Calculated properties

AlH3 [Pnnm], (010) surface, 3.7 Å film; MACE-MPA-0 (machine-learned potential); surface formation energy: 0.51 J/m^2
InAlPSb [R3m], (11-20) surface, 6.5 Å film; PBE+D3(BJ) (remark: doubtful: it includes the strain energy of another functional's geometry); surface formation energy: 0.78 J/m^2
CoNiAl5 [Cm], (010) surface, 7.0 Å film; r2SCAN (remark: doubtful: it includes the strain energy of another functional's geometry); surface formation energy: 1.42 J/m^2
Nb2AsP(0 1 0) [#44], 5.1 Å thick; PBE (remark: doubtful: it includes the strain energy of another functional's geometry); surface formation energy: 2.46 J/m^2
baddeleyite-type hafnium(IV) oxide(0 0 1), 5.3 Å thick; PBEsol (remark: doubtful: it includes the strain energy of another functional's geometry); surface formation energy: 1.39 J/m^2
AlInAsSb(11-20) [#160], 4.3 Å thick; PBEsol; surface formation energy: 0.41 J/m^2
Cd3F2Br4(1 0 0) [#139], 16.2 Å thick; SevenNet-l3i5+D3(BJ) (machine-learned potential); surface formation energy: 0.17 J/m^2
CuAl(10-10) [#166], 7.1 Å thick; PBEsol; surface formation energy: 1.12 J/m^2
Ge3SSeTe(0 1 0) [#8], 10.0 Å thick; rev-vdW-DF2 (remark: doubtful: it includes the strain energy of another functional's geometry); surface formation energy: 0.43 J/m^2
Ta2W2Mo [Fmm2], (010) surface, 4.6 Å film; PBE (remark: doubtful: it includes the strain energy of another functional's geometry); surface formation energy: 2.84 J/m^2
CuBa(10-10) [#194], 7.7 Å thick; PBE+D3(BJ) (remark: doubtful: it includes the strain energy of another functional's geometry); surface formation energy: 0.73 J/m^2
FeCo(0 1 0) [#65], 8.0 Å thick; PBEsol; surface formation energy: 2.64 J/m^2
Ga5As2Sb3(11-20) [#160], 6.3 Å thick; MACE-MPA-0 (machine-learned potential); surface formation energy: 0.44 J/m^2
Ni3In2Bi2 [C2/m], (001) surface, 5.1 Å film; SevenNet-0 (machine-learned potential); surface formation energy: 0.22 J/m^2
InCr2(1 0 1) [#139], 8.6 Å thick; PET-OMat-S (machine-learned potential); surface formation energy: 1.47 J/m^2
Ga2AlP2As [P3m1], (11-20) surface, 5.9 Å film; PBEsol+D3 (remark: doubtful: it includes the strain energy of another functional's geometry); surface formation energy: 1.06 J/m^2
β-moly disilicide(0001) [#180], 11.0 Å thick; SCAN (remark: doubtful: it includes the strain energy of another functional's geometry); surface formation energy: 2.24 J/m^2
PdNi2 [I4/mmm], (101) surface, 7.7 Å film; PBE; surface formation energy: 1.84 J/m^2
CdMgSe2(11-20) [#160], 8.5 Å thick; PBEsol; surface formation energy: 0.41 J/m^2
CdHgSSe [P3m1], (11-20) surface, 8.6 Å film; PBE; surface formation energy: 0.17 J/m^2
Al2GaIn2P5(0 1 0) [#8], 6.0 Å thick; PBEsol; surface formation energy: 0.87 J/m^2
Al2GeSiO7 [Cm], (010) surface, 7.8 Å film; r2SCAN; surface formation energy: 1.82 J/m^2
Ta2VC3 [P-3m1], (10-10) surface, 5.4 Å film; vdW-DF-C09 (remark: doubtful: it includes the strain energy of another functional's geometry); surface formation energy: 3.92 J/m^2
GaAl2P2As(11-20) [#156], 5.9 Å thick; PW91 (remark: doubtful: it includes the strain energy of another functional's geometry); surface formation energy: 0.83 J/m^2